Compound; Case; Method; Remark; Lowest single-hop migration barrier [eV]
single interstitial K atom in a-Cu₅₀Zr₅₀; initially placed in the largest voids and relaxed, averaged over sites; DFT-r2SCAN; "this method missed its lab check; a learned potential made the glass; single hops understate the barrier to diffusion"; 0.94